Relaxed structures from a DFT study of the etch step (*N)2(*NH)Si(NH2) + HF(g) + H2O(g) → (*N)(*NH)SiF(NH2) + *NH + H2O(g) (HF breaking the Si-N back bond (to *N), with H2O as the proton's relay) on β-Si3N4(0001) with 6.0 NH2 and 6.0 NH per nm²

They can include metastable forms and reference structures, such as a clean host or a free molecule. Learned potentials proposed many of the starting structures, and made any amorphous part.

A slab (FH48N69OSi45), relaxed in r2SCAN+rVV10 with the first 60 atoms held:
164
Lattice="13.1581 0 0 -6.5791 11.3953 0 0 0 25" pbc="T T F"
H 10.907 0.976 6
H 6.859 1.361 6
H 1.971 1.461 6
H 4.328 4.775 6
H 0.28 5.159 6
H 8.55 5.26 6
H -2.251 8.573 6
H 6.859 8.958 6
H 1.971 9.058 6
H 4.546 1.866 6.36
H -0.657 2.727 6.36
H 9.269 3.005 6.359
H -2.033 5.664 6.36
H 5.922 6.525 6.36
H 2.689 6.803 6.359
H 4.546 9.463 6.36
H -0.657 10.323 6.36
H -3.89 10.602 6.359
N 8.772 0 7.197
Si 10.487 0.212 7.197
Si 7.731 1.379 7.197
Si 1.52 2.207 7.197
N -0.203 2.392 7.197
N 4.609 2.426 7.197
N 8.752 2.779 7.197
N 2.193 3.798 7.197
Si 3.908 4.011 7.197
Si 1.152 5.177 7.197
Si 8.099 6.006 7.197
N -1.97 6.225 7.197
N 6.376 6.191 7.197
N 2.173 6.577 7.197
N -4.386 7.597 7.197
Si -2.672 7.809 7.197
Si 7.731 8.975 7.197
Si 1.52 9.804 7.197
N -0.203 9.989 7.197
N 4.609 10.023 7.197
N -4.406 10.375 7.197
N 4.386 0 8.649
N 10.985 1.02 8.649
N 1.97 1.372 8.649
N 6.783 1.406 8.649
Si 5.059 1.591 8.649
Si -1.152 2.42 8.649
Si 9.251 3.586 8.649
N -2.193 3.799 8.649
N 4.406 4.818 8.649
N 0.203 5.205 8.649
N 8.549 5.171 8.649
Si -1.52 5.389 8.649
Si 5.427 6.218 8.649
Si 2.672 7.384 8.649
N 4.386 7.597 8.649
N -2.173 8.617 8.649
N 1.97 8.969 8.649
N 6.782 9.003 8.649
Si 5.059 9.188 8.649
Si -1.152 10.017 8.649
Si -3.908 11.183 8.649
N 8.771 0 10.128
Si 10.491 0.201 10.104
Si 7.737 1.39 10.102
Si 1.509 2.206 10.104
N -0.218 2.393 10.101
N 4.617 2.412 10.096
N 8.757 2.792 10.093
N 2.194 3.797 10.128
Si 3.915 3.998 10.102
Si 1.161 5.186 10.097
Si 8.083 6.007 10.102
N -1.963 6.211 10.093
N 6.358 6.19 10.096
N 2.18 6.59 10.095
N -4.386 7.597 10.13
Si -2.665 7.797 10.101
Si 7.738 8.987 10.102
Si 1.507 9.805 10.101
N -0.218 9.987 10.093
N 4.618 10.01 10.096
N -4.397 10.388 10.092
N 0.213 5.21 11.546
N 10.978 1.006 11.559
N 1.961 1.375 11.559
N 6.794 1.422 11.556
Si 5.074 1.587 11.558
Si -1.174 2.41 11.554
Si 9.239 3.604 11.553
N 10.956 3.8 11.644
N 4.408 4.799 11.558
N 8.528 5.176 11.555
Si -1.507 5.383 11.552
Si 5.414 6.205 11.559
Si 2.665 7.402 11.557
N -2.163 8.596 11.555
N 1.954 8.975 11.556
N 6.797 9.019 11.558
Si 5.077 9.185 11.558
Si -1.158 10.002 11.556
Si -3.905 11.195 11.55
N -2.188 11.393 11.647
N 4.385 7.597 11.653
N -0.162 2.419 12.929
N 4.556 2.453 12.94
N 8.745 2.73 12.937
N -2.014 6.246 12.936
N 6.424 6.22 12.938
N 2.161 6.53 12.941
N -0.154 10.014 12.938
N 4.572 10.055 12.939
N -4.373 10.303 12.932
Si 10.477 0.226 13.026
Si 7.72 1.364 13.02
Si 1.528 2.198 13.025
Si 3.891 4.026 13.025
Si 1.148 5.16 13.003
Si 8.118 6.006 13.021
Si -2.677 7.817 13.017
Si 7.728 8.956 13.019
Si 1.542 9.807 13.022
N 8.77 0.004 13.177
N 2.183 3.792 13.164
N -4.381 7.594 13.181
H 9.491 2.716 13.629
H -2.428 5.622 13.628
H 2.921 6.481 13.619
H 6.084 6.896 13.622
H 4.167 9.424 13.63
H -3.586 10.198 13.576
H -0.495 10.692 13.619
H 4.196 1.83 13.659
H -0.663 2.637 13.78
H 1.95 0.34 14.322
N 6.724 1.293 14.429
N 4.331 4.935 14.417
N 8.68 5.175 14.429
N -2.238 8.724 14.42
N 6.731 8.897 14.427
N 2.112 8.987 14.428
N 10.901 1.104 14.453
N 2.015 1.346 14.451
N 0.274 5.282 14.512
H 6.08 2.051 14.598
H 8.343 4.236 14.582
H 5.304 5.162 14.557
H -0.231 6.16 14.573
H 1.824 8.034 14.593
H -1.265 8.95 14.56
H 6.07 9.648 14.563
H -0.413 4.555 14.686
H 11.85 1.134 14.797
H 10.274 0.956 15.231
H 1.428 1.579 15.246
H 7.201 1.02 15.277
H 3.846 4.776 15.287
H 8.636 5.721 15.278
H -2.683 8.434 15.279
H 7.23 8.692 15.282
H 2.111 9.531 15.279
H 2.331 3.407 15.747
H 1.365 4.619 15.716
F -0.236 2.558 16.279
O 1.789 3.951 16.336
H 0.568 3.114 16.429

A slab (FH48N69OSi45), relaxed in r2SCAN+rVV10 with the first 60 atoms held:
164
Lattice="13.1581 0 0 -6.5791 11.3953 0 0 0 25" pbc="T T F"
H 10.907 0.976 6
H 6.859 1.361 6
H 1.971 1.461 6
H 4.328 4.775 6
H 0.28 5.159 6
H 8.55 5.26 6
H -2.251 8.573 6
H 6.859 8.958 6
H 1.971 9.058 6
H 4.546 1.866 6.36
H -0.657 2.727 6.36
H 9.269 3.005 6.359
H -2.033 5.664 6.36
H 5.922 6.525 6.36
H 2.689 6.803 6.359
H 4.546 9.463 6.36
H -0.657 10.323 6.36
H -3.89 10.602 6.359
N 8.772 0 7.197
Si 10.487 0.212 7.197
Si 7.731 1.379 7.197
Si 1.52 2.207 7.197
N -0.203 2.392 7.197
N 4.609 2.426 7.197
N 8.752 2.779 7.197
N 2.193 3.798 7.197
Si 3.908 4.011 7.197
Si 1.152 5.177 7.197
Si 8.099 6.006 7.197
N -1.97 6.225 7.197
N 6.376 6.191 7.197
N 2.173 6.577 7.197
N -4.386 7.597 7.197
Si -2.672 7.809 7.197
Si 7.731 8.975 7.197
Si 1.52 9.804 7.197
N -0.203 9.989 7.197
N 4.609 10.023 7.197
N -4.406 10.375 7.197
N 4.386 0 8.649
N 10.985 1.02 8.649
N 1.97 1.372 8.649
N 6.783 1.406 8.649
Si 5.059 1.591 8.649
Si -1.152 2.42 8.649
Si 9.251 3.586 8.649
N -2.193 3.799 8.649
N 4.406 4.818 8.649
N 0.203 5.205 8.649
N 8.549 5.171 8.649
Si -1.52 5.389 8.649
Si 5.427 6.218 8.649
Si 2.672 7.384 8.649
N 4.386 7.597 8.649
N -2.173 8.617 8.649
N 1.97 8.969 8.649
N 6.782 9.003 8.649
Si 5.059 9.188 8.649
Si -1.152 10.017 8.649
Si -3.908 11.183 8.649
N 8.772 0.001 10.132
Si 10.494 0.202 10.104
Si 7.737 1.39 10.102
Si 1.504 2.205 10.105
N -0.219 2.391 10.096
N 4.616 2.412 10.095
N 8.757 2.792 10.093
N 2.192 3.797 10.148
Si 3.915 3.998 10.105
Si 1.158 5.19 10.105
Si 8.083 6.006 10.102
N -1.961 6.212 10.092
N 6.358 6.187 10.095
N 2.182 6.589 10.093
N -4.386 7.597 10.131
Si -2.664 7.796 10.101
Si 7.738 8.987 10.101
Si 1.508 9.805 10.102
N -0.217 9.988 10.092
N 4.618 10.011 10.094
N -4.398 10.389 10.091
Si -3.903 11.193 11.548
N 10.992 1.002 11.559
N 1.951 1.372 11.565
N 6.794 1.423 11.557
Si 5.075 1.586 11.556
Si -1.169 2.412 11.555
Si 9.241 3.601 11.554
N 10.959 3.799 11.638
N 4.408 4.796 11.563
N 0.216 5.222 11.561
N 8.526 5.173 11.555
Si -1.508 5.382 11.552
Si 5.414 6.208 11.557
Si 2.671 7.403 11.552
N 4.389 7.6 11.645
N -2.161 8.595 11.554
N 1.953 8.973 11.555
N 6.797 9.023 11.556
Si 5.076 9.188 11.557
Si -1.157 10.001 11.555
N -2.187 11.393 11.643
N 4.537 2.446 12.934
N -0.165 2.452 12.933
N 8.753 2.726 12.936
N -2.036 6.241 12.929
N 6.426 6.232 12.932
N 2.191 6.514 12.927
N -0.152 10.018 12.936
N 4.565 10.054 12.938
N -4.362 10.289 12.923
Si 10.483 0.233 13.031
Si 7.726 1.362 13.019
Si 1.517 2.194 13.029
Si 3.901 4.03 13.035
Si 1.133 5.179 13.032
Si 8.117 6.005 13.02
Si -2.682 7.817 13.014
Si 7.727 8.954 13.017
Si 1.543 9.806 13.021
N 8.775 0.001 13.183
N -4.385 7.593 13.183
N 2.183 3.799 13.264
H 4.179 1.816 13.648
H 9.514 2.675 13.614
H -0.518 3.103 13.634
H -2.468 5.607 13.602
H 2.944 6.486 13.614
H 6.089 6.914 13.611
H 4.161 9.421 13.628
H -3.575 10.184 13.567
H -0.494 10.692 13.619
H 1.911 0.289 14.229
N 10.9 1.139 14.433
N 1.987 1.284 14.43
N 6.72 1.299 14.425
N 4.384 4.931 14.416
N 0.116 5.171 14.419
N 8.676 5.173 14.423
H -0.6 5.884 14.444
N -2.234 8.721 14.417
N 6.729 8.907 14.424
N 2.102 8.97 14.423
H 5.357 5.178 14.506
H -1.254 8.928 14.548
H 11.856 1.389 14.637
H 6.085 2.07 14.576
H 8.381 4.218 14.562
H 1.781 8.024 14.571
H 6.074 9.664 14.555
H 1.36 1.468 15.207
H 2.166 3.691 15.15
H 10.405 0.893 15.278
H 7.213 1.064 15.276
H 3.94 4.754 15.304
H 0.553 5.067 15.323
H 8.643 5.704 15.281
H -2.666 8.413 15.276
H 7.228 8.706 15.279
H 2.076 9.507 15.278
O 2.161 3.643 16.144
H 2.735 2.885 16.314
F -0.047 2.459 16.532
H 0.746 3 16.453

A slab (FH48N69OSi45), relaxed in r2SCAN+rVV10 with the first 60 atoms held:
164
Lattice="13.1581 0 0 -6.5791 11.3953 0 0 0 25" pbc="T T F"
H 10.907 0.976 6
H 6.859 1.361 6
H 1.971 1.461 6
H 4.328 4.775 6
H 0.28 5.159 6
H 8.55 5.26 6
H -2.251 8.573 6
H 6.859 8.958 6
H 1.971 9.058 6
H 4.546 1.866 6.36
H -0.657 2.727 6.36
H 9.269 3.005 6.359
H -2.033 5.664 6.36
H 5.922 6.525 6.36
H 2.689 6.803 6.359
H 4.546 9.463 6.36
H -0.657 10.323 6.36
H -3.89 10.602 6.359
N 8.772 0 7.197
Si 10.487 0.212 7.197
Si 7.731 1.379 7.197
Si 1.52 2.207 7.197
N -0.203 2.392 7.197
N 4.609 2.426 7.197
N 8.752 2.779 7.197
N 2.193 3.798 7.197
Si 3.908 4.011 7.197
Si 1.152 5.177 7.197
Si 8.099 6.006 7.197
N -1.97 6.225 7.197
N 6.376 6.191 7.197
N 2.173 6.577 7.197
N -4.386 7.597 7.197
Si -2.672 7.809 7.197
Si 7.731 8.975 7.197
Si 1.52 9.804 7.197
N -0.203 9.989 7.197
N 4.609 10.023 7.197
N -4.406 10.375 7.197
N 4.386 0 8.649
N 10.985 1.02 8.649
N 1.97 1.372 8.649
N 6.783 1.406 8.649
Si 5.059 1.591 8.649
Si -1.152 2.42 8.649
Si 9.251 3.586 8.649
N -2.193 3.799 8.649
N 4.406 4.818 8.649
N 0.203 5.205 8.649
N 8.549 5.171 8.649
Si -1.52 5.389 8.649
Si 5.427 6.218 8.649
Si 2.672 7.384 8.649
N 4.386 7.597 8.649
N -2.173 8.617 8.649
N 1.97 8.969 8.649
N 6.782 9.003 8.649
Si 5.059 9.188 8.649
Si -1.152 10.017 8.649
Si -3.908 11.183 8.649
N 8.77 0 10.127
Si 10.489 0.199 10.1
Si 7.737 1.39 10.102
Si 1.51 2.208 10.104
N -0.217 2.393 10.096
N 4.619 2.413 10.095
N 8.759 2.792 10.095
N 2.195 3.8 10.127
Si 3.916 3.999 10.103
Si 1.159 5.187 10.1
Si 8.085 6.006 10.102
N -1.962 6.209 10.096
N 6.36 6.19 10.095
N 2.18 6.591 10.093
N -4.386 7.596 10.13
Si -2.665 7.796 10.102
Si 7.739 8.987 10.102
Si 1.504 9.805 10.101
N -0.22 9.986 10.095
N 4.617 10.011 10.094
N -4.398 10.389 10.095
Si -1.167 2.404 11.549
Si 2.668 7.405 11.549
N 10.979 1.005 11.553
N 1.957 1.38 11.557
N 6.795 1.418 11.556
Si 5.074 1.581 11.556
Si 9.243 3.601 11.557
N 4.413 4.802 11.562
N 0.216 5.215 11.555
N 8.528 5.174 11.557
Si -1.504 5.383 11.558
Si 5.416 6.209 11.556
N 4.386 7.599 11.648
N -2.166 8.594 11.558
N 1.955 8.977 11.555
N 6.797 9.015 11.555
Si 5.078 9.185 11.554
Si -1.163 10.001 11.558
Si -3.914 11.2 11.558
N -2.193 11.39 11.647
N 10.963 3.796 11.653
N -0.153 2.389 12.924
N 4.557 2.44 12.937
N 8.749 2.723 12.938
N -2.023 6.244 12.944
N 6.417 6.227 12.943
N 2.171 6.524 12.926
N -0.155 10.01 12.938
N 4.569 10.052 12.936
N -4.412 10.328 12.94
Si 10.475 0.224 13.016
Si 7.718 1.359 13.023
Si 1.543 2.196 13.036
Si 3.898 4.014 13.019
Si 1.159 5.152 13.011
Si 8.113 6.01 13.019
Si -2.682 7.825 13.023
Si 7.724 8.963 13.021
Si 1.539 9.803 13.024
N 8.773 0.001 13.182
N 2.193 3.791 13.164
N -4.387 7.598 13.18
H 4.136 1.806 13.617
H 9.492 2.708 13.633
H -2.48 5.616 13.605
H 2.903 6.539 13.631
H 6.095 6.928 13.611
H 4.157 9.419 13.621
H -3.666 10.301 13.634
H -0.5 10.678 13.626
H -0.635 2.776 13.723
N 10.936 1.101 14.444
N 6.722 1.283 14.427
H 5.364 5.121 14.449
N 8.677 5.174 14.425
H -0.52 5.909 14.445
N -2.242 8.723 14.429
N 6.722 8.879 14.426
N 2.108 8.979 14.431
N 2.083 1.413 14.458
N 4.386 4.852 14.469
N 0.277 5.283 14.507
H 6.041 2.012 14.577
H 8.341 4.233 14.568
H 1.768 8.05 14.628
H -1.264 8.925 14.577
H 6.054 9.621 14.575
H 1.809 0.466 14.663
H 11.919 1.089 14.68
H -0.018 4.42 14.947
H 10.39 0.839 15.254
H 7.189 1.025 15.285
H 2.209 1.988 15.284
H 4.223 4.238 15.266
H 8.619 5.714 15.278
H -2.688 8.419 15.283
H 7.209 8.646 15.28
H 2.12 9.537 15.274
H 1.535 5.733 15.672
H 3.085 5.847 15.662
O 2.326 5.805 16.278
H 2.498 4.384 16.626
F 2.694 3.415 16.716

A slab (FH46N69Si45), relaxed in r2SCAN+rVV10 with the first 60 atoms held:
161
Lattice="13.1581 0 0 -6.5791 11.3953 0 0 0 25" pbc="T T F"
H 10.907 0.976 6
H 6.859 1.361 6
H 1.971 1.461 6
H 4.328 4.775 6
H 0.28 5.159 6
H 8.55 5.26 6
H -2.251 8.573 6
H 6.859 8.958 6
H 1.971 9.058 6
H 4.546 1.866 6.36
H -0.657 2.727 6.36
H 9.269 3.005 6.359
H -2.033 5.664 6.36
H 5.922 6.525 6.36
H 2.689 6.803 6.359
H 4.546 9.463 6.36
H -0.657 10.323 6.36
H -3.89 10.602 6.359
N 8.772 0 7.197
Si 10.487 0.212 7.197
Si 7.731 1.379 7.197
Si 1.52 2.207 7.197
N -0.203 2.392 7.197
N 4.609 2.426 7.197
N 8.752 2.779 7.197
N 2.193 3.798 7.197
Si 3.908 4.011 7.197
Si 1.152 5.177 7.197
Si 8.099 6.006 7.197
N -1.97 6.225 7.197
N 6.376 6.191 7.197
N 2.173 6.577 7.197
N -4.386 7.597 7.197
Si -2.672 7.809 7.197
Si 7.731 8.975 7.197
Si 1.52 9.804 7.197
N -0.203 9.989 7.197
N 4.609 10.023 7.197
N -4.406 10.375 7.197
N 4.386 0 8.649
N 10.985 1.02 8.649
N 1.97 1.372 8.649
N 6.783 1.406 8.649
Si 5.059 1.591 8.649
Si -1.152 2.42 8.649
Si 9.251 3.586 8.649
N -2.193 3.799 8.649
N 4.406 4.818 8.649
N 0.203 5.205 8.649
N 8.549 5.171 8.649
Si -1.52 5.389 8.649
Si 5.427 6.218 8.649
Si 2.672 7.384 8.649
N 4.386 7.597 8.649
N -2.173 8.617 8.649
N 1.97 8.969 8.649
N 6.782 9.003 8.649
Si 5.059 9.188 8.649
Si -1.152 10.017 8.649
Si -3.908 11.183 8.649
N 8.774 0.014 10.136
Si 10.498 0.212 10.11
Si 7.736 1.402 10.106
Si 1.505 2.216 10.079
N -0.219 2.4 10.106
N 4.636 2.426 10.092
N 8.774 2.795 10.103
Si 3.911 4 10.111
Si 1.159 5.195 10.108
Si 8.081 5.989 10.108
N -1.964 6.206 10.094
N 6.35 6.16 10.106
N 2.181 6.597 10.095
N 8.767 7.577 10.131
Si -2.671 7.793 10.1
Si 7.738 8.967 10.097
Si 1.513 9.817 10.097
N -0.212 9.983 10.093
N 4.619 10.018 10.094
N -4.381 10.348 10.077
N 2.189 3.804 10.155
N 2.081 1.323 11.391
Si 2.689 7.428 11.535
N 1.971 8.991 11.546
N 6.798 9.009 11.55
Si -3.873 11.148 11.525
N 10.999 1.011 11.572
N 6.786 1.439 11.562
Si 5.062 1.581 11.551
Si -1.121 2.402 11.605
Si 9.271 3.592 11.571
N 4.356 4.8 11.593
N 0.216 5.245 11.571
N 8.546 5.164 11.562
Si -1.509 5.392 11.561
Si 5.402 6.191 11.57
N 4.402 7.604 11.639
N -2.176 8.6 11.552
Si 5.085 9.194 11.554
Si -1.144 9.986 11.561
N -2.154 3.789 11.697
N -2.161 11.373 11.665
H 2.436 1.942 12.105
H 0.236 1.164 12.786
N 4.443 2.44 12.91
N 8.758 2.721 12.947
N 6.42 6.201 12.941
N -2.062 6.26 12.92
N 2.21 6.582 12.928
N -0.145 9.976 12.945
N 4.574 10.066 12.937
N -4.446 10.35 12.921
Si 10.465 0.236 13.033
Si 7.717 1.366 13.019
N -0.088 2.12 12.971
Si 1.117 5.297 13.043
Si 8.118 6.008 13.018
Si -2.704 7.842 13.019
Si 7.713 8.974 13.023
Si 1.551 9.8 13.021
Si 3.817 4.028 13.065
N 8.76 0.001 13.179
N 8.754 7.606 13.181
N 2.093 3.904 13.381
H 4.126 1.792 13.623
H 9.515 2.651 13.629
H -2.485 5.624 13.596
H 2.964 6.531 13.61
H 6.08 6.873 13.628
H 4.197 9.429 13.638
H -0.503 10.636 13.633
H -3.833 10.488 13.717
Si 1.114 2.677 14.072
F 2.105 1.429 14.342
N 6.69 1.313 14.409
N 8.683 5.183 14.429
N 0.085 5.323 14.414
H -0.669 5.995 14.412
N -2.242 8.71 14.436
N 6.718 8.897 14.434
N 2.125 8.991 14.439
N 10.839 1.131 14.459
H 6.049 2.084 14.54
N 4.356 4.897 14.451
H 11.77 1.485 14.619
H 8.385 4.227 14.557
H 5.343 5.076 14.562
H 1.8 8.05 14.606
H -1.26 8.883 14.59
H 6.092 9.672 14.599
H 10.384 0.818 15.304
H 7.164 1.092 15.273
H 3.902 4.658 15.321
H 0.565 5.271 15.302
H 8.609 5.714 15.285
H -2.708 8.419 15.284
H 7.228 8.66 15.275
H 2.072 9.552 15.278
N 0.585 2.888 15.697
H -0.294 3.349 15.868
H 0.7 2.079 16.291

A slab (FH46N69Si45), relaxed in r2SCAN+rVV10 with the first 60 atoms held:
161
Lattice="13.1581 0 0 -6.5791 11.3953 0 0 0 25" pbc="T T F"
H 10.907 0.976 6
H 6.859 1.361 6
H 1.971 1.461 6
H 4.328 4.775 6
H 0.28 5.159 6
H 8.55 5.26 6
H -2.251 8.573 6
H 6.859 8.958 6
H 1.971 9.058 6
H 4.546 1.866 6.36
H -0.657 2.727 6.36
H 9.269 3.005 6.359
H -2.033 5.664 6.36
H 5.922 6.525 6.36
H 2.689 6.803 6.359
H 4.546 9.463 6.36
H -0.657 10.323 6.36
H -3.89 10.602 6.359
N 8.772 0 7.197
Si 10.487 0.212 7.197
Si 7.731 1.379 7.197
Si 1.52 2.207 7.197
N -0.203 2.392 7.197
N 4.609 2.426 7.197
N 8.752 2.779 7.197
N 2.193 3.798 7.197
Si 3.908 4.011 7.197
Si 1.152 5.177 7.197
Si 8.099 6.006 7.197
N -1.97 6.225 7.197
N 6.376 6.191 7.197
N 2.173 6.577 7.197
N -4.386 7.597 7.197
Si -2.672 7.809 7.197
Si 7.731 8.975 7.197
Si 1.52 9.804 7.197
N -0.203 9.989 7.197
N 4.609 10.023 7.197
N -4.406 10.375 7.197
N 4.386 0 8.649
N 10.985 1.02 8.649
N 1.97 1.372 8.649
N 6.783 1.406 8.649
Si 5.059 1.591 8.649
Si -1.152 2.42 8.649
Si 9.251 3.586 8.649
N -2.193 3.799 8.649
N 4.406 4.818 8.649
N 0.203 5.205 8.649
N 8.549 5.171 8.649
Si -1.52 5.389 8.649
Si 5.427 6.218 8.649
Si 2.672 7.384 8.649
N 4.386 7.597 8.649
N -2.173 8.617 8.649
N 1.97 8.969 8.649
N 6.782 9.003 8.649
Si 5.059 9.188 8.649
Si -1.152 10.017 8.649
Si -3.908 11.183 8.649
N 8.768 0.016 10.133
Si 10.491 0.211 10.105
Si 7.734 1.407 10.107
Si 1.506 2.216 10.079
N -0.221 2.394 10.106
N 4.634 2.428 10.091
N 8.776 2.797 10.105
Si 3.909 4.003 10.112
Si 1.156 5.198 10.122
Si 8.081 5.985 10.11
N -1.959 6.204 10.098
N 6.351 6.153 10.105
N 2.182 6.597 10.089
N 8.768 7.575 10.13
Si -2.67 7.79 10.1
Si 7.741 8.966 10.096
Si 1.51 9.819 10.095
N -0.214 9.984 10.093
N 4.619 10.021 10.091
N -4.38 10.348 10.078
N 2.186 3.805 10.161
N 2.083 1.324 11.392
Si 2.705 7.436 11.516
N 1.975 8.995 11.541
N 6.803 9.017 11.549
Si 5.091 9.195 11.546
Si -3.871 11.147 11.525
N 10.984 1.007 11.568
N 6.783 1.448 11.565
Si 5.057 1.59 11.554
Si -1.129 2.39 11.598
Si 9.276 3.593 11.575
N 4.349 4.801 11.594
N 8.547 5.162 11.564
N 0.227 5.261 11.598
Si -1.498 5.396 11.57
Si 5.402 6.187 11.569
N 4.415 7.608 11.619
N -2.182 8.604 11.55
Si -1.147 9.987 11.559
N -2.146 3.788 11.706
N -2.161 11.377 11.668
H 2.481 1.943 12.085
H 0.258 1.131 12.723
N 4.41 2.452 12.902
N 8.768 2.713 12.95
N 6.422 6.2 12.939
N -2.071 6.264 12.917
N 2.252 6.588 12.897
N -0.148 9.97 12.942
N 4.57 10.058 12.93
N -4.45 10.358 12.926
Si 10.454 0.222 13.024
Si 7.715 1.365 13.021
N -0.093 2.069 12.951
Si 8.119 6.01 13.019
Si -2.709 7.845 13.019
Si 7.712 8.979 13.025
Si 1.546 9.788 13.022
Si 3.787 4.045 13.072
Si 1.117 5.364 13.1
N 8.75 7.61 13.183
N 2.172 11.39 13.181
N 2.054 3.926 13.43
H 4.12 1.806 13.628
H 9.514 2.663 13.642
H -2.454 5.636 13.621
H 2.95 6.627 13.632
H 6.078 6.868 13.629
H 4.2 9.417 13.63
H -0.508 10.624 13.635
H -3.834 10.493 13.721
Si 1.092 2.648 14.035
N 6.681 1.323 14.406
F 2.126 1.463 14.381
N 8.68 5.183 14.433
H -0.564 6.322 14.394
N -2.245 8.711 14.437
N 6.713 8.9 14.434
N 2.103 8.973 14.442
N 10.857 1.077 14.48
H 6.046 2.099 14.535
N 4.355 4.89 14.454
N 0.236 5.718 14.521
H 8.365 4.231 14.562
H 5.339 5.074 14.572
H 1.727 8.054 14.639
H -1.262 8.877 14.596
H 6.086 9.674 14.599
H 11.843 1.2 14.66
H 0.017 4.948 15.138
H 10.39 0.688 15.29
H 7.141 1.089 15.274
H 3.856 4.769 15.32
H 8.598 5.716 15.287
H -2.71 8.412 15.282
H 7.225 8.669 15.275
H 2.068 9.551 15.27
N 0.302 2.949 15.523
H -0.692 2.829 15.626
H 0.781 3.058 16.4

A slab (FH46N69Si45), relaxed in r2SCAN+rVV10 with the first 60 atoms held:
161
Lattice="13.1581 0 0 -6.5791 11.3953 0 0 0 25" pbc="T T F"
H 10.907 0.976 6
H 6.859 1.361 6
H 1.971 1.461 6
H 4.328 4.775 6
H 0.28 5.159 6
H 8.55 5.26 6
H -2.251 8.573 6
H 6.859 8.958 6
H 1.971 9.058 6
H 4.546 1.866 6.36
H -0.657 2.727 6.36
H 9.269 3.005 6.359
H -2.033 5.664 6.36
H 5.922 6.525 6.36
H 2.689 6.803 6.359
H 4.546 9.463 6.36
H -0.657 10.323 6.36
H -3.89 10.602 6.359
N 8.772 0 7.197
Si 10.487 0.212 7.197
Si 7.731 1.379 7.197
Si 1.52 2.207 7.197
N -0.203 2.392 7.197
N 4.609 2.426 7.197
N 8.752 2.779 7.197
N 2.193 3.798 7.197
Si 3.908 4.011 7.197
Si 1.152 5.177 7.197
Si 8.099 6.006 7.197
N -1.97 6.225 7.197
N 6.376 6.191 7.197
N 2.173 6.577 7.197
N -4.386 7.597 7.197
Si -2.672 7.809 7.197
Si 7.731 8.975 7.197
Si 1.52 9.804 7.197
N -0.203 9.989 7.197
N 4.609 10.023 7.197
N -4.406 10.375 7.197
N 4.386 0 8.649
N 10.985 1.02 8.649
N 1.97 1.372 8.649
N 6.783 1.406 8.649
Si 5.059 1.591 8.649
Si -1.152 2.42 8.649
Si 9.251 3.586 8.649
N -2.193 3.799 8.649
N 4.406 4.818 8.649
N 0.203 5.205 8.649
N 8.549 5.171 8.649
Si -1.52 5.389 8.649
Si 5.427 6.218 8.649
Si 2.672 7.384 8.649
N 4.386 7.597 8.649
N -2.173 8.617 8.649
N 1.97 8.969 8.649
N 6.782 9.003 8.649
Si 5.059 9.188 8.649
Si -1.152 10.017 8.649
Si -3.908 11.183 8.649
N 8.78 0.019 10.118
Si 10.501 0.213 10.104
Si 7.737 1.397 10.096
N -0.227 2.404 10.093
N 4.599 2.412 10.085
N 8.759 2.794 10.089
Si 3.905 4.003 10.119
Si 1.16 5.179 10.121
Si 8.083 6.003 10.098
N -1.959 6.211 10.092
N 6.361 6.203 10.088
N 2.19 6.587 10.096
N 8.773 7.587 10.137
Si -2.663 7.793 10.098
Si 7.739 8.971 10.096
Si 1.514 9.829 10.086
N -0.21 9.992 10.086
N 4.629 10.023 10.099
N -4.357 10.331 10.064
Si 1.488 2.173 10.156
N 2.187 3.77 10.193
N 6.779 1.428 11.537
Si 5.061 1.587 11.536
Si -1.171 2.455 11.547
Si 9.241 3.605 11.545
N 8.53 5.169 11.542
Si 5.418 6.225 11.546
Si 2.669 7.445 11.533
N 1.974 9.02 11.534
Si -1.15 9.994 11.544
Si -3.876 11.109 11.528
N 10.997 1.026 11.56
N 1.806 1.19 11.589
N -2.205 3.819 11.639
N 4.41 4.825 11.567
N 0.228 5.255 11.578
Si -1.491 5.394 11.554
N -2.144 8.582 11.552
N 6.808 9.042 11.569
Si 5.083 9.211 11.568
N -2.181 11.385 11.623
N 4.393 7.625 11.656
N 4.527 2.456 12.886
N -0.105 2.556 12.873
N 8.729 2.738 12.923
N -2.011 6.234 12.941
N 6.448 6.241 12.899
N 2.109 6.678 12.935
N -0.167 9.998 12.938
N -4.297 10.217 12.918
Si 10.418 0.277 13.015
Si 7.685 1.387 13.005
Si 8.127 5.985 13.008
Si -2.655 7.807 13.018
Si 7.759 8.904 13.015
Si 1.528 9.818 13.004
N 4.56 10.1 12.953
N 8.727 0.021 13.147
Si 3.997 4.064 13.083
Si 1.132 5.279 13.072
Si 1.08 1.38 13.155
N -4.351 7.556 13.18
N 2.325 4.125 13.431
H 4.174 1.841 13.607
H 9.48 2.696 13.612
H -2.447 5.596 13.605
H 2.837 6.691 13.639
H 6.105 6.875 13.617
H 4.126 9.468 13.627
H -3.541 10.17 13.598
H -0.511 10.674 13.619
H -0.518 3.02 13.675
H 6.142 11.087 13.775
H 2.083 3.459 14.145
N 0.277 0.278 14.195
F 2.264 1.635 14.244
N 10.777 1.211 14.426
N 6.688 1.321 14.414
N 8.656 5.151 14.424
N -2.211 8.694 14.436
N 6.771 8.741 14.43
N 2.103 9.043 14.447
N 4.716 4.63 14.543
H 5.694 4.878 14.536
N 0.12 5.205 14.469
H 6.045 2.081 14.588
H 8.348 4.202 14.576
H -0.619 5.883 14.564
H -1.23 8.89 14.574
H 1.713 8.137 14.662
H 6.037 9.379 14.686
H -5.663 11.068 14.684
H 11.74 1.207 14.751
H 4.192 5.28 15.11
H 10.152 1.003 15.193
H 7.256 8.395 15.245
H 7.17 1.055 15.261
H 0.612 5.059 15.339
H 8.638 5.693 15.276
H -2.644 8.362 15.287
H 2.067 9.651 15.255
